Simulation summary

PBE+D3 predicts that a neutral N vacancy in Ge3N4 (No. 220) (28-atom host supercell) (remark: doubtful: the moment doesn't fit the electron count, so bands are partly filled on this k-mesh) has a net spin moment of the cell of 0.892 μB and a largest spin moment on one atom of 0.065 μB.

GGA-PBEsol gives ZrWN2O2 (No. 12) a mean distance from Zr to its 6 nearest neighbours of 2.169 Å.

LDA predicts that Ti2CN (No. 166) has a density of states within about 0.4 eV of the Fermi level of 0.317 states/eV per atom.

r²SCAN+rVV10 gives a neutral Y vacancy (site 2 of 3) in Y3Sc4InN8 (Pmmm) (32-atom cell) (remark: doubtful: the moment doesn't fit the electron count, so bands are partly filled on this k-mesh) a net spin moment of the cell of 2.88 μB and a largest spin moment on one atom of 0.424 μB.

LDA gives the (11-20) surface of PbCdSeTe (R3m) (8.5 Å film) a mean distance to the nearest neighbour of 2.729 Å, a distance between the film's outermost nuclei of 7.278 Å and a shortest distance between two atoms of 2.657 Å.

LDA predicts that ZrTiSe4 (No. 10) has a density of states within about 0.2 eV of the Fermi level of 0.237 states/eV per atom.

LDA predicts that GaAl3N4 (Cm) has a volume of 10 Å³ per atom.

PBE0@PBE gives a neutral O vacancy (site 2 of 4) in Hf4SnGeSi2O16 (No. 115) (24-atom host supercell) a theoretical widest gap near the Fermi level of 4.240 eV and a theoretical gap between filled and empty levels of 4.240 eV.

r²SCAN+D3(BJ) predicts that a sheet of Hf2SnS6 (C2/m) (2 layers) has a mean distance to the nearest neighbour of 2.521 Å, a height between the outermost atoms of 8.981 Å and a mean spacing of the layers of 5.949 Å.

MACE-MPA-0+D3(BJ) (machine-learned potential) gives GaAlN2 (No. 156) a volume of 11 Å³ per atom.

GGA-PBEsol predicts that the CoRu (11-20) surface (No. 166) (film 9.0 angstroms in thickness) has a mean distance to the nearest neighbour of 2.462 Å, a distance between the film's outermost nuclei of 7.587 Å and a shortest distance between two atoms of 2.400 Å.

GGA-PBEsol gives Sn2Ge3SeTe4 (No. 8) a lattice constant a of 22.20 Å, a lattice constant b of 4.219 Å, a lattice constant c of 6.088 Å, a density of 6.321 g/cm³, a mean distance to the nearest neighbour of 2.812 Å and a β of the conventional cell of 105.7 °.